## ordered Mg0.5Zn0.5Te (space group P3m1), (11-20) biaxial strain, ε = +3%
revPBE results
calculated Eg: 1.24 eV

## thallium technetium oxide (TlTcO4) (space group I4_1/a)
B3LYP results
calculated Eg: 3.39 eV

## NbSi3C3Sn (space group P3m1)
rev-vdW-DF2 results
crystallographic density Dx: 5.135 g/cm^3
mean distance to the closest neighbouring atom: 2.027 Å
lattice parameter along the a axis: 3.091 Å
cell parameter along the c axis: 12.97 Å
average distance from the Nb site to the atoms in its nearest-neighbour shell: 2.688 Å

## ordered W0.5Mo0.5Se2, atomically thin sheet, ε_biax = -1% in plane
HSE06 hybrid DFT results
ionization potential: 5.59 eV